Task: estimate the GFN1-xTB (tight binding) result for In3PAs2 (space group P3m1) (-2% uniaxial strain along [0001]).
Answer: atomic volume 27.3 Å^3/atom

Task: estimate the GGA-PBE result for WVN2 (space group No. 44).
Answer: lattice parameter a 2.829 Å, cell length b 5.523 Å, cell length c 4.880 Å, crystallographic density Dx 11.45 g/cc, avg. NN distance rNN 2.126 Å and shortest bond length from V to its first coordination sphere 2.124 Å

Task: estimate the GGA-PBE result for ordered PbTi0.5Hf0.5O3 (space group No. 38) (6 GPa) (remark: doubtful).
Answer: electron effective mass 0.93 m₀

Task: estimate the GGA-PBEsol result for Zn2CaP2 (space group No. 164) (-1% equibiaxial strain in (0001)).
Answer: electron effective mass 0.33 m₀